clean W(110) surface, reaction HfCp2Me2 → Hf(C5H5)2Me* + Me* (HfCp2Me2 = bis(cyclopentadienyl)dimethylhafnium) at a full inhibitor layer of ethanol (bound by EtOH → C2H5O* + ½ H2; 6.7 per nm²), less one molecule per cell,, supercell area of 1.48 nm²; r²SCAN+rVV10 (remark: an unconfirmed saddle; the reference layer relaxed to a lower form); partial charge of the reacting W atom at the transition state from Bader analysis: 0.35 e; partial charge of the reacting Hf atom at the transition state from Bader analysis: 1.96 e; partial charge of the reacting C atom at the transition state from Bader analysis: -0.46 e
amorphous In-Ga oxide (In:Ga = 1:1), In atom (bonded to 6 O; 2.04 Å from the defect) at an O vacancy (charge +2; the missing O was bonded to 1 In and 3 Ga; nearest metals In at 2.0 Å, Ga at 2.3 Å, Ga at 2.5 Å, Ga at 2.6 Å and Ga at 2.9 Å); DFT-r2SCAN (remark: not checked against measurements; a learned potential made the glass; without the cell's charged background, about 0.2 eV higher per unit of positive charge; with the core hole its sign may differ); ΔEB(In 1s, initial state) with respect to the pristine-film In average: 0.08 eV; initial-state indium 1s core-electron binding energy minus that of the same atom without the defect: -0.09 eV
AsCoHf [Pnma], geometry optimized at the r²SCAN level, axis convention b < a < c; DFT-PBEsol (remark: its Fermi surface is small, so slight doping could change this greatly); Fermi velocity averaged over the Fermi surface: 2.42 ×10⁵ m/s
the gas-phase dissociative ionization e⁻ + SiF2(NHMe) → SiF(NHMe) + F⁺ + 2 e⁻; ωB97M-V//ωB97X-D3(BJ) (remark: not checked against measurements); thermochemical onset at 0 K: 21.75 eV
the reaction MoO(acac)2(OH)* → MoO(acac)2* + OH* on Mo(110), acac: acetylacetonate; optB88-vdW//rev-vdW-DF2 (remark: the same calculation in rev-vdW-DF2 missed its lab check); reaction barrier measured from the adsorbed reactant: 0.62 eV
cubic strontium titanium trioxide [Pm-3m], interstitial Co (Co(i)); DFT-HSE06 (remark: a lower state may be missing; a further charge may be stable; this method missed its lab check); minimum stable charge state: 0.00 e
amorphous 3:1:1 indium-gallium-zinc oxide, Zn atom (neighbours O at 1.96, 1.99, 2.01 and 2.38 Å; H at 1.66 Å; nearest metal Ga at 2.94 Å; 1.66 Å from the defect) at an O vacancy holding one H (charge -1; as H on metal; the missing O was bonded to 2 In and 2 Zn; nearest metals Zn at 2.0 Å, In at 2.3 Å, In at 2.4 Å, Ga at 2.5 Å and Zn at 2.6 Å); r²SCAN ΔSCF (remark: not checked against measurements; a learned potential made the glass; it may ionize in a larger cell; metals trap two of the electrons, and in HSE06 such forms are almost never as stable as charge +1; without the cell's charged background, about 0.2 eV higher per unit of positive charge); zinc 2p core-level binding energy minus its mean value in the film without defects: -0.04 eV
Cu2O(100) with 5.6 bridging OH per nm² (a model of copper's native oxide), bis(ethylcyclopentadienyl)ruthenium adsorbed on a full inhibitor layer of bis(dimethylamino)dimethylsilane (bound by SiMe2(NMe2)2 + H* → SiC4H12N* + C2H7N; 1.4 per nm²), 1.43 nm² cell, gas at 10 Pa; transition-state theory on optB88-vdW//r²SCAN+rVV10 (remark: not checked against measurements; with estimated vibrations); log10 of the equilibrium site occupancy (fraction of sites) by the intact molecule at 250 °C, neglecting reactions: -5.5
an O vacancy near the interface of HfO2/SiO2 on Si0.75Ge0.25(001) strained to Si, 0.1 Å into the amorphous SiO2 from interface 1, the upper (001) face of Si0.75Ge0.25 against SiO2, at a site bonded to 2 Si; DFT-HSE06 (remark: one site in one model; one charge is only metastable; this method missed its lab check); -1/-2 CTL relative to the Si0.75Ge0.25 VBM: 1.21 eV; (-1/-2) charge transition level below the CBM of Si0.75Ge0.25: -0.29 eV; -1/-2 CTL referenced to the VBM of amorphous SiO2: 5.42 eV; trap depth below the conduction band of amorphous SiO2, -1/-2 transition: 2.05 eV; -1/-2 CTL referenced to the VBM of amorphous HfO2: 4.66 eV; trap depth below the conduction band of amorphous HfO2, -1/-2 transition: 0.89 eV
gas-phase dissociative electron attachment e⁻ + TiCpMe → TiCp + CH3⁻; PBE0-D3(BJ)//ωB97X-D3(BJ) (remark: not checked against measurements; a ground state's spin is unsure); thermochemical onset at 0 K: 2.98 eV
NH2 adsorbed on Rh(111) precovered with 6.0 Cl per nm², 1.01 nm² cell; rev-vdW-DF2; sum of net atomic Bader charges over the adsorbate: -0.19 e; work function shift upon adsorption: -0.13 eV; largest harmonic frequency of the adsorbed species: 3417 1/cm
tungsten monocarbide [P-6m2], free-standing 1.09 nm diameter [2-1-10] nanowire, wire stoichiometry W13C13, 26 atoms in the 1D unit cell, temperature 300 K, axial current flow; PBEsol + non-self-consistent spin-orbit coupling on rescaled r²SCAN geometries (remark: not checked against measurements; functionals differ widely on its moments; its moments gain little, and may vanish with more k-points; run without spin, though it may be magnetic); ballistic conductance at E − EF = -0.2 eV: 5.81 G₀; ballistic conductance at E − EF = -0.1 eV: 7.00 G₀; ballistic conductance at E − EF = +0.1 eV: 7.36 G₀; ballistic conductance at E − EF = +0.2 eV: 8.19 G₀
C substituting for N at the 180° domain wall on (21-30) in wurtzite AlN, inversion domain boundary (IDB*) stepping via migration of its kinks, kink spacing 2½ cells, -2% biaxial strain normal to the polar axis, q = -1, 81 Å² of wall per defect; r²SCAN+rVV10 (remark: not checked against measurements; uncorrected for its images' field, which can attract the wall); activation energy for the domain wall to step through the defect (easier direction): 1.107 eV; Eb (wall step through the defect, harder direction): 1.109 eV; highest overall energy barrier for domain-wall motion past the defect in the easier direction: 1.374 eV; ΔE_barrier for the DW to pass the defect, overall, harder direction: 1.390 eV
Si(001)-(2×1) with no spectator adsorbates around the reaction site, reaction AsH* → As* + H* (decomposition of an adsorbed fragment; the group's H moves to a surface Si atom that is three or more bonds from its site) bridging neighbouring atoms of two dimers in one row (Si and Si), surface supercell of 2.36 nm²; r²SCAN+rVV10 (remark: the path was followed in a higher electronic state; the reference surface relaxed to a lower form); H-Si bond length of the newly formed bond in the product: 1.49 Å
amorphous In-Zn oxide (In:Zn = 1:3), O atom (neighbours Zn at 1.88 Å (which has 3 O), Zn at 1.94 Å (3 O), Zn at 1.94 Å (4 O), Zn at 2.07 Å (5 O); 2.75 Å from the defect) at an O vacancy holding one H (charge +1; as H on metal; the missing O was bonded to 2 In and 1 Zn; nearest metals Zn at 1.8 Å, In at 2.1 Å, Zn at 2.7 Å, In at 2.7 Å and Zn at 2.9 Å); LAK ΔSCF on r²SCAN geometries (remark: not checked against measurements; a learned potential made the glass; includes a lasting rearrangement of the glass; without the cell's charged background, about 0.2 eV higher per unit of positive charge); oxygen 1s core-level binding energy minus its mean value in the film without defects: 0.37 eV
reaction Sc(cyclo[C(CH2)CHCHCHCH])* → Sc* + cyclo[C(CH2)CHCHCHCH]* on Al/Sc-terminated Al3Sc(111) precovered with 12.1 N per nm², A = 1.16 nm²; harmonic transition-state theory on optB88-vdW//rev-vdW-DF2 (remark: the same calculation in rev-vdW-DF2 missed its lab check on clean surfaces' barriers; the surface itself rearranges; the layer rearranges into a lower form than its reference; the layer has a lower arrangement that the search missed; counts from the reactant's rearranged layer; the top may be too high, as its layer is in a higher form than the reactant's; may include a further rebuilding of the surface); log₁₀ of the forward rate constant kf (s⁻¹) at 200 °C: -15.7; log₁₀ of the forward rate constant kf (s⁻¹) at 300 °C: -10.7; log₁₀ of the forward rate constant kf (s⁻¹) at 400 °C: -7.2
amorphous SiOCN with 11% H (modelled as Si40O40N18C10H14), reaction Si-N + HCl → Si-Cl + H-N of one molecule with one Si-N bond, at one 1.72 Å bond picked for a low transition state, with the attacked Si bonded to 1 O and 3 N, and the leaving N to 1 H and 2 Si at angles of 116° and 116° to the bond, at the transition state; r²SCAN+rVV10 (remark: the glass is a bond-switching model; the highest of 2 saddles; the attacked bond doesn't fully break); partial charge of the attacked silicon from Bader analysis: 3.14 e; AIM charge on the departing nitrogen atom: -1.99 e; partial charge (Bader) on the molecule's Cl: -0.34 e; Bader charge q(H) of the transferred atom: 0.34 e
pristine C54 TiSi2(001), C atom (bonded to 3 H and C; one of 2 alike) of intact adsorbed AlMe2(OiPr), surface coverage 0.64 nm⁻²; PBEsol ΔSCF on r²SCAN+rVV10 geometries (remark: its lab check passed, but had no case like this; the thin slab distorts; the surface is metastable, as it has a lower form; a bond of the surface opens); BE(C 1s) relative to the Fermi edge with single-line experimental calibration: 285.16 eV
FeB-type titanium monosilicide [Pnma], structure optimized with r2SCAN, axes chosen so that a > c > b; DFT-PBEsol; product of bulk resistivity and electron mean free path for current along a, with constant mean free path: 30.7 ×10⁻¹⁶ Ω m²; b-axis ρ₀λ figure of merit in the constant-mean-free-path approximation: 28.8 ×10⁻¹⁶ Ω m²; ρ₀λ product along c (constant mean free path approximation): 30.2 ×10⁻¹⁶ Ω m²; ρ×λ figure of merit (constant mean free path, from the isotropic average of the conductivity tensor): 29.9 ×10⁻¹⁶ Ω m²
otherwise Cl-covered Si(001)-2×1 with rebonded SB steps, reaction Br* + H* → HBr(g) (recombinative desorption) at two neighbouring rebonded atoms at a step's foot (Si-Br and Ge-H), 4.73 nm² cell; r²SCAN+rVV10 (remark: the saddle may be that of another motion); R(Br-H) in the transition-state geometry, new bond: 1.43 Å; transition-state interatomic distance of the Ge–H bond broken in the reaction: 3.70 Å; transition-state interatomic distance of the Si–Br bond broken in the reaction: 2.64 Å; lower bound on the size of the imaginary frequency along the reaction coordinate at the TS: 257 1/cm
amorphous phase of SiO2, reaction Si-O + H2S → Si-SH + H-O of one molecule with one Si-O bond, attack on Si bonded to 4 O, cleaving one typical 1.61 Å bond to O that bridges 2 Si at 158°; r²SCAN on r²SCAN+rVV10 geometries (remark: the same calculation in r2SCAN+rVV10 missed its lab check on reaction energies; a learned potential made the glass); reaction energy ΔE referenced to the isolated molecule and the bare glass, negative if favorable: 1.82 eV
dissociative electron ionisation of an isolated OsOF4 molecule giving neutral OsF4, O⁺ and 2 outgoing electrons; r²SCAN-D4//ωB97X-D3(BJ) (remark: not checked against measurements; a ground state's spin is unsure); thermochemical onset at 0 K: 18.82 eV
gas-phase reaction MoOCl4 + SiF(OSiH3)3 → MoOCl3F + SiCl(OSiH3)3, second reactant: a molecular model of a fluoride; surface modeled: silica; transition-state theory with Eckart tunneling on r²SCAN-D4//ωB97X-D3(BJ) (remark: not checked against measurements); log₁₀[k∞(100 °C)/(cm³ molec⁻¹ s⁻¹)]: -28.4; log₁₀[k∞(200 °C)/(cm³ molec⁻¹ s⁻¹)]: -25.8; log₁₀[k∞(300 °C)/(cm³ molec⁻¹ s⁻¹)]: -24.0; log₁₀[k∞(400 °C)/(cm³ molec⁻¹ s⁻¹)]: -22.8
gas-phase reaction LaCl3(NHMe2) → LaCl3 + HNMe2; PBE0-D3(BJ) (remark: not checked against measurements); bond dissociation energy at 298 K (as an enthalpy): 133.2 kJ mol⁻¹; entropy change of the reaction at 298 K and 1 bar: 161 J/(mol K)